Computed values

Q: What does r²SCAN+rVV10 give for a freestanding (011)-oriented Hf0.5Zr0.5O2 thin film 8 cation layers thick, cut from the ferroelectric orthorhombic Pca2_1 phase (polar axis c, Hf and Zr in alternate planes, in-plane lattice relaxed, with areas as cut, bare, faces named by its polarization as cut) (remark: not checked against measurements; the film left that phase as it relaxed, and what it became depends on the search; the k-mesh can miss a band edge)?
A: The ionization energy (IE) of the surface toward which the polarization points is 6.86 eV, the ionization energy of the negative polar surface is 6.86 eV, the depth of the conduction band minimum below the vacuum level of the positive polar face is 2.42 eV, the electron affinity (negative polarization face) is 2.42 eV and the calculated band-gap energy (counting any surface states) is 4.44 eV.

Task: estimate the one-shot HSE06 on r²SCAN+rVV10 orbitals and geometries result for a free-standing (011) film of 12 cation layers cut from polar orthorhombic (Pca21) ZrO2 (polar axis c, with 1 × (F⁻ added on the positive face and O replaced by F on the negative face) per 38 Å² cell) (remark: not checked against measurements; the k-mesh can miss a band edge).
Answer: ionization energy (IE) of the surface toward which the polarization points 8.91 eV, ionization energy of the negative polar surface 6.82 eV, depth of the conduction band minimum below the vacuum level of the positive polar face 3.90 eV, electron affinity (negative polarization face) 1.82 eV and calculated band-gap energy (counting any surface states) 5.01 eV

Q: What does r²SCAN+rVV10 give for a freestanding (101)-oriented HfO2 thin film 6 cation layers thick, cut from the ferroelectric orthorhombic Pca2_1 phase (polar axis c, 1×2 cell, with 1 × (O²⁻ added on the positive face and O²⁻ taken off on the negative face) per 73 Å² cell) (remark: not checked against measurements; the k-mesh can miss a band edge)?
A: The ionization energy (IE) of the surface toward which the polarization points is 6.41 eV, the ionization energy of the negative polar surface is 6.14 eV, the depth of the conduction band minimum below the vacuum level of the positive polar face is 2.43 eV, the electron affinity (negative polarization face) is 2.16 eV and the calculated band-gap energy (counting any surface states) is 3.98 eV.